Simulation summary

[DFT-r2SCAN] BaTl2S2Se2 in No. 66: hole effective mass (harmonic mean over directions) = 0.710 m₀
[DFT-r2SCAN] NiGaP in No. 216: density = 6.348 g/cc, mean nearest-neighbour (NN) spacing = 2.384 angstrom, length of lattice vector a = 5.504 angstrom, mean distance d_avg of the 4 nearest atoms from the Ga site = 2.384 angstrom
[DFT-PBEsol] LaInSi in No. 47: density of electronic states g(E) within roughly 0.2 eV on either side of the Fermi level = 0.347 states/eV per atom, Drude plasma energy ħω_p averaged over directions = 2.864 eV, bulk resistivity × MFP, directional mean = 33.36 10⁻¹⁶ Ω m²
[MACE-MPA-0 (machine-learned potential)] CdPb5S2Se4 in No. 1: ΔEf = -0.54 eV/atom
[DFT-HSE06] Ta4WCr in No. 123 (remark: without LO-TO splitting): ω_max(Γ) = 250 cm^-1
[DFT-r2SCAN] Li2O in Fm-3m, +2.4% biaxial strain in the (110) plane: static dielectric constant ε0 = 7.6; vs lab value: unstrained Li2O (Fm-3m): static permittivity = 6 (at 7-15 GHz, before irradiation, microwave cavity perturbation)
[MS-PBEl] Ag2ZnPbTe4 in I-42m: ΔEf = -0.16 eV/atom
[HISS] BaAuZn2Sn in No. 107: density of electronic states g(E) within roughly 0.2 eV on either side of the Fermi level = 0.313 states/eV per atom